Compound	Case	Theory	Remark	Q_Bader of C (ground state) [e]	Final-state partial charge on C from Bader analysis, including the charge of the core hole [e]	Gain in QTAIM electron population of the adsorbate due to the core hole (exaggerates the charge transfer)	Initial-state ΔBE(C 1s) range across like atoms (max − min) [eV]
(-111)-oriented monoclinic HfO2 after surface hydroxylation (2.3 × 10¹⁴ terminal and 2.3 × 10¹⁴ bridging OH groups/cm²)	C atom (in C5O5W; bonded to O and W; C-O 1.14 Å, C-W 2.07 Å; one of 4 alike) of the adsorbed product of the step W(CO)6 → W(CO)5* + CO, 0.76 nm⁻² coverage	r2SCAN on r2SCAN+rVV10 geometries	the product may have lower forms	0.87	0.35	0.16	0.07